According to r2SCAN, the (001) Sr₄Cu₃Mn₂O₄S₄ surface [Ibam] (terminated by a half layer of Cu over 2 S) has a directionally averaged tensile surface stress of -0.5 N/m.